First-principles data

Crystal & Space group & Method & Volume [Å³/atom] \\
\hline
IPTe & #156 & PET-MAD-S 1.6+D3(BJ) (machine-learned potential) & 30 \\